Simulation summary

r2SCAN+rVV10 run on Yb(111)/hexagonal BN(0001) stack (remark: this method failed a lab check: work of separation) finished: separation work = 0.277 J/m^2
r2SCAN+rVV10 run on Cd(0001)/HfS₂ monolayer contact finished: rigid work of separation = 0.481 J/m^2, interlayer spacing at the contact = 3.03 Å, WF of the contact = 4.05 eV, shift of the vacuum level caused by the 2D overlayer = 1.00 eV
r2SCAN+rVV10 with HSE06 band edges run on Cu(111) coating on KTaO₃(110) (cubic perovskite type) finished: Schottky barrier height for electrons = -0.344 eV
r2SCAN+rVV10 with HSE06 band edges run on CuScO₂(112̄0) on top of ThOS(001) finished: VBO (CuScO₂ − ThOS) = 0.560 eV, CBO (CuScO₂ − ThOS) = 2.37 eV
r2SCAN+rVV10 with HSE06 band edges run on BeTe(111)A on top of rhombohedral Al₂O₃(0001), fit 2 finished: VBO (BeTe − Al₂O₃) = 3.88 eV, CBO (BeTe − Al₂O₃) = -1.94 eV
r2SCAN+rVV10 run on Mo₂C(010)/BaSiO₃(001) stack (remark: this method failed a lab check: work of separation) finished: separation work = 1.07 J/m^2
r2SCAN with hybrid band edges run on GaN channel with an a-Al₀.₆La₀.₄O₁.₅ dielectric (remark: a learned potential made the glass) finished: valence band offset (hole barrier) = 0.948 eV
r2SCAN+rVV10 with HSE06 band edges run on P63/mmc C(0001) on R-3 CrI3(0001) (remark: this method failed a lab check: a barrier's change between two metals on one substrate) finished: Schottky barrier height for electrons = 0.383 eV, Schottky barrier height for holes = 1.10 eV